First-principles data

interstitial H near the interface of pseudomorphic Si0.75Ge0.25 on Si(001), 6.8 Å into the Si from interface 1, bonded to 2 Si at charge +1, bonded to 1 Si at charge -1; HSE06 (remark: one site in one model; this method missed its lab check); transition level above valence band of Si0.75Ge0.25 (+1/-1) 0.52 eV; transition level below conduction band of Si0.75Ge0.25 (+1/-1) 0.40 eV; transition level above valence band of Si (+1/-1) 0.78 eV; transition level below conduction band of Si (+1/-1) 0.35 eV
interstitial H near SiO2 on Si-strained Si0.75Ge0.25(110), 0.6 Å deep in Si0.75Ge0.25 from interface 2, bonded to 2 Si in the +1 charge state and to 1 Si in the -1 state; TASK (remark: one site in one model; a metastable level in HSE06; the same calculation in HSE06 missed its lab check); transition level above valence band of Si0.75Ge0.25 (+1/0) 0.35 eV; transition level above valence band of Si0.75Ge0.25 (0/-1) 0.04 eV
interstitial H near the interface of HfO2/SiO2 on Si0.75Ge0.25(001) strained to Si, 1.6 Å into the amorphous SiO2 from interface 1, the upper (001) face of Si0.75Ge0.25 against SiO2, bonded to 1 O at charge +1, bonded to 1 Si at charge -1; TASK (remark: one site in one model; one charge is only metastable; a lower state of another sort isn't counted; the same calculation in HSE06 missed its lab check); transition level above valence band of Si0.75Ge0.25 (0/-1) -1.81 eV